First-principles data

| Compound | Symmetry | Method | Result |
|---|---|---|---|
| Cl₆KNpPu | P3̄1c | r2SCAN+rVV10 | atomic volume 32 A^3/atom |
| B₂CrHf₂ | P4/mbm | r2SCAN + SOC | MAE density 0.13 MJ/m³; MAE 0.051 meV per magnetic atom |
| MgP₂ | P2₁/c | r²SCAN | Pugh's ratio B/G 2.31; speed of longitudinal sound waves 6.46 km s⁻¹; shear wave velocity 3.39 km s⁻¹; mean sound velocity vm 3.79 km s⁻¹; Debye temp. 396 K; minimum lattice contribution to the thermal conductivity 0.91 W/mK |
| LaSc2Pd4Zn | R-3m | r²SCAN | ε2 at 3 eV excluding the intraband (Drude) term 9.9; ε2 at 5 eV excluding the intraband (Drude) term 9.2 |
| Cd₂O₄Pd | Pbam | r²SCAN | electric field gradient Vzz at Cd -7.51 ×10²¹ V/m²; cadmium electric field gradient (EFG) asymmetry parameter 1 |
| In₃IrSi₂Y₃ | P6̄2m | r²SCAN | 5p orbital population per In atom (occupied states) 2.2; DOS-weighted average of E − EF over occupied In 5p states -3.79 eV; 3p orbital population per Si atom (occupied states) 3.1; DOS-weighted average of E − EF over occupied Si 3p states -3.09 eV |
| IrLi₄O₆Rh | C2 | HSE | largest magnitude of the magnetisation integrated over one Ir-centred atomic sphere 0.89 Bohr magnetons; largest magnitude of the magnetisation integrated over one Rh-centred atomic sphere 0.14 Bohr magnetons; largest magnitude of the magnetisation integrated over one O-centred atomic sphere 0.11 Bohr magnetons |
| thallium dodecahydro-closo-dodecaborate | Fm3̄ | r²SCAN | incompressibility 15 GPa |
| F₇PtY | P2₁/c | r²SCAN | calculated smallest valence-to-conduction band separation at the same k-point 2.96 eV; calculated band gap in the presence of spin-orbit coupling 2.77 eV |
| monoclinic cerium tantalate | - | r2SCAN+U | 2p orbital population per O atom (occupied states) 4.8; occupied O 2p band center relative to the valence band maximum -4.82 eV |
| Sr5Nb4O15 | P-3m1 | r²SCAN | mean atoms-in-molecules (AIM) basin volume for Sr 16.4 Å3; mean atoms-in-molecules (AIM) basin volume for Nb 8.9 Å3; mean atoms-in-molecules (AIM) basin volume for O 13.5 Å3 |
| Yb2O2Se | P-3m1 | r²SCAN | hyperbolic window width 0.17 eV; absorptive part ε2 of the interband dielectric function averaged from 800 to 2500 nm 3.3 |